Simulation summary

CuSO4 (cupric sulfate), isolated sheet / r2SCAN+D3(BJ)-ATM / EA 6.5 eV
HfMoO4 (I41/amd), (110) surface, 5.3 Å film / HISS / EA 2.2 eV
Pt2B (Fddd), (010) surface, 8.6 Å film / DFT (r2SCAN) / mean nearest-neighbour (NN) spacing 2.137 angstrom / slab thickness d between the centres of the outermost atoms 6.838 angstrom / minimum interatomic distance 2.079 angstrom
NaCl-type magnesium telluride / TM / photon energy at which the absorption coefficient reaches 10 μm⁻¹ 2.689 eV / reflectance at 589 nm 30.23 % / index of refraction at 589 nm 3.442 / optical constant k at λ = 589 nm 0.002 / index of refraction at 193 nm 1.391 / optical constant k at λ = 193 nm 2.702
Rb4K8Tl4SeCl15 (Cm) / hybrid DFT (HSE06) / lattice parameter a 15.88 angstrom / unit cell dimension b 18.23 angstrom / c 9.181 angstrom
(10-10) SrPd2Al surface (P6_3/mmc), 7.5 Å film / GAM / mean density of states in a window of roughly ±0.2 eV centred on E_F 0.451 states/eV per atom
(110) Hf2MoIn surface (P4/mmm), 9.7 Å film / PET-OMAD-S (machine-learned potential) / γ_surf 1.8 J/m^2
(11-20) HfZr2MoC4 surface (R3m), 8.1 Å film / MACE-MPA-0 (machine-learned potential) / γ_surf 2.8 J/m^2
ordered ZnS0.5Se0.375Te0.125 (P3m1), Br-on-S substitution (BrS) (site 3 of 4), 1 in 12 / hybrid DFT (HSE06) (remark: doubtful: it includes the strain energy of another functional's geometry) / substitution energy E_sub 2.0 eV
LaNiRuGe2 (I-4m2) / DFT (PBEsol) / mean density of states in a window of roughly ±0.4 eV centred on E_F 0.645 states/eV per atom
trigonal GST147, Ni-on-Ge substitution (NiGe), 1 in 4 / r2SCAN0 / calculated widest band gap in the vicinity of the Fermi level 1.025 eV / calculated HOMO-LUMO gap 1.025 eV / net magnetic moment of the simulation cell (spin only) 2 μB / largest single-site spin moment (m_max) 1.530 μB [measured: GeSb4Te7 (amorphous): optical gap 0.5 eV (film, optical transmission)]
(100) NaHgPS4 surface (I-4), 9.5 Å film / hybrid DFT (HSE06) (remark: doubtful: the cells may differ in a second way, such as a distortion that only some of them made, so their differences needn't come from the stated change) / calculated E_g 3.5 eV
LaYTl2S4 (P2/m), neutral La-on-Tl antisite defect (LaTl) (site 1 of 2), 32-atom cell / LAK / largest single-site spin moment (m_max) 0.476 μB
La2YIn3SeS5 (Cm) / hybrid DFT (HSE06) / formation energy per atom -1.5 eV atom⁻¹
(001) KHSe3 surface (P-1), 18.9 Å film / DFT (PBEsol) / slab thickness d between the centres of the outermost atoms 17.89 angstrom / minimum interatomic distance 1.488 angstrom
(111) Cu3Au-type TiIr3 surface, 11.1 Å film / DFT-LDA (remark: doubtful: it includes the strain energy of another functional's geometry) / γ_surf 3.0 J/m^2
MgCd3SSe3 (Cm) / hybrid DFT (HSE06) / cell volume per atom 27 Å3/atom
Ta2NbWS8 (P3m1) / r2SCAN+SOC / mean density of states in a window of roughly ±0.4 eV centred on E_F 0.480 states/eV per atom
NbCoSi (P4/nmm) / DFT (PBEsol) / mean density of states in a window of roughly ±0.4 eV centred on E_F 0.538 states/eV per atom
TiMnRuAl (F-43m), Zn-on-Mn substitution (ZnMn), 1 in 8 / r2SCAN+rVV10 (remark: doubtful) / mean density of states in a window of roughly ±0.4 eV centred on E_F 0.702 states/eV per atom / spin polarization near the Fermi level -25.92 % / net magnetic moment of the simulation cell (spin only) 21.37 μB / largest single-site spin moment (m_max) 3.604 μB
Ir5Al (Cmmm), Fe-on-Ir substitution (FeIr) (site 1 of 3), 1 in 30 / optB88-vdW / mean density of states in a window of roughly ±0.4 eV centred on E_F 0.914 states/eV per atom / spin polarization near the Fermi level -1.17 % / net magnetic moment of the simulation cell (spin only) 2.476 μB / largest single-site spin moment (m_max) 2.533 μB
AgCu8Se6 (R-3) / rev-vdW-DF2 / mean density of states in a window of roughly ±0.4 eV centred on E_F 0.544 states/eV per atom
LiAg3Cl4 (I-42m) / PBE0 / calculated widest band gap in the vicinity of the Fermi level 4.158 eV / calculated HOMO-LUMO gap 4.158 eV
(111) Cs2PoI6 surface (Fm-3m), 6.8 Å film / DFT-LDA (remark: doubtful: it includes the strain energy of another functional's geometry) / γ_surf 0.1 J/m^2
MnFe2Ge (F-43m), (110) surface, 4.0 Å film / PBEsol+SOC / γ_surf 2.0 J/m^2
Ba2Y2Te3SeH2 (Fmmm) / hybrid DFT (HSE06) / calculated E_g 1.7 eV
Ti3FeAl3Si2 (P31m), Ga substituting for Si, 1 in 6 / HSE12s / mean density of states in a window of roughly ±0.4 eV centred on E_F 0.399 states/eV per atom
CaVGe3 (P6_3/mmc) / DFT (r2SCAN) / cell volume per atom 19 Å3/atom
Mg3Ir2PtIn3 (P-62m), neutral Mg vacancy, 27-atom cell / DFT (r2SCAN) / average nearest-neighbor outward relaxation at the defect site -0.065 angstrom / displacement d_max of the most displaced host atom 0.212 angstrom
Mn2FeCo5B4 (Cm), neutral Co vacancy (site 2 of 5), 36-atom cell, from the pure elements / DFT (PBEsol) / energy of formation 2.0 eV
TlCl2Br (Cm), sheet, 1 layer / HSE06+BSE / exciton binding energy (lowest direct state) 1.646 eV / energy of the first bright exciton 1.694 eV
GdOs2 (P63/mmc), (10-10) surface, 9.1 Å film / DFT (PBEsol) / electron work function 3.1 eV